Within PBEsol+DMFT, BaMnNiP2 in I-4m2 is found to have a maximum long-time d-shell magnetic moment in the paramagnetic phase of 0.603 μ_B, an instantaneous d-shell moment (maximum over sites) of 2.083 μ_B and a quasiparticle mass renormalisation of 1.435.
Within PBEsol+DMFT, tetragonal FeInNV<sub>2</sub> in No. 123 (fixed FeCo<sub>2</sub>InN cell) is found to have a maximum long-time d-shell magnetic moment in the paramagnetic phase of 0.931 μ_B, an instantaneous d-shell moment (maximum over sites) of 1.917 μ_B and a quasiparticle mass renormalisation of 1.872.
Ti6InSn in Pm-3 was studied in PBEsol+DMFT, where its maximum long-time d-shell magnetic moment in the paramagnetic phase equals 0.319 μ_B, its instantaneous d-shell moment (maximum over sites) equals 1.692 μ_B and its quasiparticle mass renormalisation equals 1.347.
orthorhombic LuOPV in No. 51 (fixed LuVAsO cell) was studied in PBEsol+DMFT, where its maximum long-time d-shell magnetic moment in the paramagnetic phase equals 2.858 μ_B and its instantaneous d-shell moment (maximum over sites) equals 3.029 μ_B.
Within PBEsol+DMFT, BaCuNiF6 in C2 is found to have a maximum long-time d-shell magnetic moment in the paramagnetic phase of 1.923 μ_B and an instantaneous d-shell moment (maximum over sites) of 1.942 μ_B.
tetragonal Ga<sub>5</sub>Mn<sub>2</sub> in No. 127 ((001) in-plane biaxial strain of -4.5%) was studied in PBEsol+DMFT, where its maximum long-time d-shell magnetic moment in the paramagnetic phase equals 1.851 μ_B and its instantaneous d-shell moment (maximum over sites) equals 2.561 μ_B.
Within PBEsol+DMFT, tetragonal InNi<sub>2</sub>Pd in No. 123 is found to have a maximum long-time d-shell magnetic moment in the paramagnetic phase of 0.288 μ_B, an instantaneous d-shell moment (maximum over sites) of 1.004 μ_B and a quasiparticle mass renormalisation of 2.112.
Co3Ru7 in C2/m was studied in PBEsol+DMFT, where its maximum long-time d-shell magnetic moment in the paramagnetic phase equals 0.255 μ_B, its instantaneous d-shell moment (maximum over sites) equals 1.578 μ_B and its quasiparticle mass renormalisation equals 1.338.